First-principles data

Calculations on tetragonal Ba1 O6 Ru1 Sr1 Ti1 [P42/mmc, No. 131] with GGA-PBE (remark: doubtful) yield a magnetic moment per atom of 0.02 μB/atom.
Calculations on hexagonal As1 Br1 Fe2 [P-6m2, No. 187] with GGA-PBEsol yield a heat of formation of 0.10 eV/atom.
Calculations on a free-standing 2D crystal of In1 Se1 (+1% in-plane biaxial strain) with PET-OMat-S (machine-learned potential) (remark: without LO-TO splitting) yield an ω_max(Γ) of 212 cm-1.
With GGA-PBE, we obtain for orthorhombic Mo1 Si6 W2 [C222, No. 21] (+3% (001) biaxial strain, out-of-plane dimension fixed) a computed band gap of 0.00 eV.